Calculated properties

| compound | symmetry | system | theory | remark | result |
|---|---|---|---|---|---|
| non-crystalline In-Zn oxide of metal composition In:Zn = 2:1 | - | O atom (neighbours In at 2.00 Å (which has 4 O), In at 2.08 Å (5 O), In at 2.11 Å (5 O)), defect-free, quenched sample 7 | LAK ΔSCF on r2SCAN geometries | not checked against measurements; a learned potential made the glass | oxygen 1s core-level binding energy minus its mean value in the film without defects 0.05 eV |
| monoclinic ZrO2 | P21/c | Al on Zr's site next to Cl on O's site, charge +1, spin 1/2, on the O site with 3 Zr at a mean 2.09 Å, about C1 symmetry, nucleus: Al with 5 O at 1.81 to 2.04 Å and 1 Cl at 2.31 Å, part of the defect, 3.16 Å from the atom with the most spin | DD-PBE0 on HSE06 geometries | this charge is never the stable one | e²qQ/h of ²⁷Al -4.15 MHz; Voronoi spin population of the atom -0.001 electrons |